AbA/CaC/AbA/BaB-stacked 4-layer MoS2, site order: bottom to top, uppercase = anion by rev-vdW-DF2 with spin-orbit coupling (remark: not checked against measurements) → share of the CBM partial charge density in layer 1 from the bottom 14 %, share of the CBM partial charge density in layer 2 from the bottom 45 %, share of the CBM partial charge density in layer 3 from the bottom 31 %, share of the CBM partial charge density in layer 4 from the bottom 10 %
a 4-layer stack of MoSe2 in AbA BaB AbA BaB stacking, sites lettered from the bottom, anions in capitals by HSE06 on r²SCAN+rVV10 geometries (remark: not checked against measurements) → share of the CBM partial charge density in layer 1 from the bottom 14 %, share of the CBM partial charge density in layer 2 from the bottom 36 %, share of the CBM partial charge density in layer 3 from the bottom 36 %, share of the CBM partial charge density in layer 4 from the bottom 14 %
4-layer stack of BN in Ab Bc Ca Ac stacking, site order: bottom to top, uppercase = anion by rev-vdW-DF2 with spin-orbit coupling (remark: not checked against measurements) → share of the CBM partial charge density in layer 1 from the bottom 4 %, share of the CBM partial charge density in layer 2 from the bottom 20 %, share of the CBM partial charge density in layer 3 from the bottom 48 %, share of the CBM partial charge density in layer 4 from the bottom 28 %
4-layer stack of H-MoTe2 in AbA BcB CbC BaB stacking, site order: bottom to top, uppercase = anion by rev-vdW-DF2 with spin-orbit coupling (remark: not checked against measurements) → share of the CBM partial charge density in layer 1 from the bottom 20 %, share of the CBM partial charge density in layer 2 from the bottom 38 %, share of the CBM partial charge density in layer 3 from the bottom 34 %, share of the CBM partial charge density in layer 4 from the bottom 9 %
4-layer stack of InSe in AbbA BaaB AbbA BaaB stacking, site order: bottom to top, uppercase = anion by rev-vdW-DF2 with spin-orbit coupling (remark: not checked against measurements) → share of the CBM partial charge density in layer 1 from the bottom 23 %, share of the CBM partial charge density in layer 2 from the bottom 27 %, share of the CBM partial charge density in layer 3 from the bottom 27 %, share of the CBM partial charge density in layer 4 from the bottom 23 %